DFT results

compound  space group  case  theory  remark  result
H-terminated InP(001)-(2×2)  -  reaction InCH3(g) → InCH3* (adsorption of a growth species), one H on each dimer, 1.39 nm² cell  r2SCAN+rVV10  not checked against measurements  adsorption energy (negative if bound) -0.88 eV
amorphous Ga-Zn mixed oxide with a molar Ga-to-Zn ratio of 1:5  -  O atom (neighbours Ga at 1.81 Å (which has 3 O), Zn at 1.94 Å (4 O), Zn at 2.02 Å (4 O); 2.66 Å from the defect) at an O vacancy (charge +1; the missing O was bonded to 2 Ga and 1 Zn; nearest metals Ga at 1.4 Å, Ga at 1.7 Å, Zn at 2.6 Å, Zn at 3.1 Å and Zn at 3.2 Å)  LAK on r2SCAN geometries  a learned potential made the glass; the structure isn't a minimum in HSE06; this form is never the stable one in HSE06  s-like net spin within the atom's PAW radius 0.005 electrons; p contribution to the atom's net spin in its projector augmented-wave (PAW) sphere 0.099 electrons
Mo(110) surface with a 1/2 ML (2×1) oxygen overlayer in threefold sites  -  Si atom (in C3H7Cl2Si; bonded to C and 2 Cl, and to O of the surface) of reacted Si(nPr)Cl3 (split into C3H7Cl2Si (on O) and Cl (on Mo)), adsorbate coverage of 0.89 per nm²  RPBE ΔSCF on r2SCAN+rVV10 geometries  not checked against measurements; other products may be lower  core-level Si 2p3/2 binding-energy shift (relative to Si bonded to C and 3 Cl in gaseous Si(nPr)Cl3, after adding the adsorbate-free surface's work function) -1.30 eV
3C-SiC  F-43m  Mn on C's site, charge +2, 3 unpaired electrons, Mn relaxed off the site, like an interstitial beside a vacancy  r2SCAN + T-matrix  not checked against measurements; the defect's scattering is probably a little low; a weak resonance can come from the cell's size; leaves out scattering by the defect's spin or reorientation  resonance frequency for phonon scattering 3.9 THz
gas-phase dissociation SnMe3(OSiMe3) → SnMe2(OSiMe3) + CH3  -  -  ωB97M-V//ωB97X-D3(BJ)  not checked against measurements  D_0 2.97 eV
CH3 on bare CoSi2(111) terminated by a Si-Co-Si trilayer  -  non-dissociative adsorption, θ = 0.91 nm⁻²  rev-vdW-DF2  -  shortest C_ads–Si_surf bond distance 1.90 Å
lone nickel atom on a free-standing one-layer 1H-MoS2 membrane with one missing S atom in the top face  -  adsorption from the upper side, 80 sheet atoms per supercell  HSE06+rVV10 on r2SCAN+rVV10 geometries  -  E_HOMO − E_vac (atom side) -6.28 eV; lowest unoccupied level relative to vacuum on the atom side -4.47 eV
ZnF2(110) carrying one additional ZnF2 formula unit  -  reaction Zn* + F* + Hhfac(g) → Zn(hfac)* + HF(g) at the added Zn atom (originally bonded to 5 F), 1.65 nm² supercell  HSE06-D3(BJ)//r2SCAN+rVV10  not checked against measurements  reaction energy of ligand uptake -0.83 eV
amorphous InGaZnO4 cooled from the melt at 3 K/ps  -  O atom (bonded to 1 Ga and 3 Zn; 3.44 Å from the defect) at an O vacancy (charge 0; the missing O was bonded to 2 In and 1 Zn; nearest metals In at 1.8 Å, In at 1.9 Å, Zn at 2.0 Å, Ga at 3.0 Å and Zn at 3.4 Å)  r2SCAN  not checked against measurements; a learned potential made the glass; with the core hole its sign may differ  initial-state O 1s core-level binding energy shift relative to the O average in the defect-free film 0.57 eV; change in the atom's initial-state O 1s binding energy on introducing the defect -0.14 eV
Ni(111): cyclo[C(CH2CH3)CH2CH2CH2CH2]* → cyclo[C(CH2CH3)CH2CH2CH2CH]* + H*  -  -  RPBE//rev-vdW-DF2  -  forward barrier Ea,fwd, referenced to the adsorbed reactant 0.61 eV
m-hafnium oxide  -  N dopant on an O site paired with a N dopant on an O site (N_O–N_O), charge -1, spin 1/2, on the O site with 4 Hf at a mean 2.20 Å and the O site with 4 Hf at a mean 2.20 Å, about Ci symmetry, nucleus: N with 4 Hf at 2.11 to 2.25 Å, part of the defect and with the most spin, mean of 2 alike  r2SCAN on HSE06 geometries  this charge is never the stable one; in a test radical the isotropic part was over 25% off the all-electron value  ¹⁴N isotropic hyperfine coupling constant 29.1 MHz; ¹⁴N dipolar HFCC A_dip (A∥ = A_iso + 2A_dip) 20.3 MHz
cubic calcium fluoride  -  interstitial W (W_i)  DD-RSH-CAM  a lower state may be missing; a further charge may be stable; the carriers may be the host's own; a charge may not be stable; this method missed its lab check  maximum stable charge state, q_max 6 e